Computed values

Si₀.₅Ge₀.₅(100)-(2×1), with one F on each dimer atom, etch step F2(g) → F (on a further Ge) + F (on its neighbour Si and the site's own Ge), with the surface's Si-Ge (the named bond) parted (the first reaction of F2 near the Ge-Si back bond of (*Si)2(*SiF)GeF), near the site: one Si atom starts bonded to Si at 2.35, Ge at 2.39, Ge at 2.40, Ge at 2.40 Å, 1.22 nm² cell
functional: transition-state theory on rev-vdW-DF2//r2SCAN+rVV10
remark: r2SCAN+rVV10 missed its lab check on barriers; another bond may react more easily; one random arrangement of the alloy
log10 of the rate of crossing the barrier in s⁻¹ (from the gas at 1 Torr, per free site, 250 °C): 4.4
log10 of the rate of crossing the barrier in s⁻¹ (from the gas at 1 Torr, per free site, 600 °C): 4.0